DFT results

Calculations on the antipolar Pbca phase of HfO2 with Al and P substituted on 6.25% and 6.25% of the cation sites, respectively (fully relaxed, single Hf28Al2P2O64 SQS) with DFT (PBEsol) (remark: not checked against measurements) yield an energy relative to the monoclinic phase of 98.1 meV per formula unit.